Simulation summary

Crystal	Space group	System	Functional	DOS within ~0.4 eV of E_F [states/eV per atom]
BaCuGe3	No. 107	point defect K_Ba, 1/5 substitution	HSE06 hybrid DFT	0.224
LaInO	No. 129	-	HSE06 hybrid DFT	0.368